compound, symmetry, case, theory, remark, result
La2MnPd3Sb4, C222, "Sb-site In (InSb) (site 2 of 3), site fraction 1/12", PBEsol+DMFT, not the ground state, max. long-lived d moment (PM state) 3.501 Bohr magnetons; maximum instantaneous local moment of a d shell 3.636 Bohr magnetons
Ba4Bi2S, C2/m, "(100) surface, 12.3 Å film", HSE06 hybrid DFT, -, ionization energy 2.4 eV
NaLaSe2, R-3m, "(11-20) surface, 13.0 Å thin film", r2SCAN meta-GGA, -, ionization energy 4.7 eV
Ni4AlGe, Pmc21, "neutral Ni vacancy (VNi) (next to 3 Al, 2 Ge and 8 Ni), 24-atom simulation cell", HISS, -, D(E) averaged from about 0.4 eV below to about 0.4 eV above EF 0.276 states/eV per atom
SnGe3O8, P2/m, "neutral O vacancy (site 4 of 4), 48-atom cell, from the pure elements", HSE06 hybrid DFT, doubtful: it includes the strain energy of another functional's geometry, formation enthalpy 5.1 eV
CuAl5, Pmmm, -, r2SCAN meta-GGA, -, D(E) averaged from about 0.2 eV below to about 0.2 eV above EF 0.336 states/eV per atom
ScAlInGaO6, R3, -, DFT (PBEsol), -, K0 199 GPa
ordered Fr2KI1.5Cl1.5, P-3m1, -, r2SCAN meta-GGA, -, K0 12 GPa
MnFeSi2, P21, -, HSE06 hybrid DFT, -, D(E) averaged from about 0.4 eV below to about 0.4 eV above EF 0.252 states/eV per atom; spin polarization near the Fermi level -14.28 %; largest single-site spin moment (m_max) 2.782 Bohr magnetons
Si4CSnGe2, Cm, -, DFT-LDA, -, D(E) averaged from about 0.4 eV below to about 0.4 eV above EF 0.176 states/eV per atom
Nb2WCrC2, P4mm, "(110) surface, 11.1 Å thin film", r2SCAN meta-GGA, -, calculated band gap 0.0 eV
InGa3Al3As7, R3m, "neutral In antisite on the Ga site (InGa) (site 1 of 3), 42-atom simulation cell", HSE06 hybrid DFT, -, calculated max. energy gap near EF 1.175 eV; calculated energy separation between the highest filled and lowest empty states 1.175 eV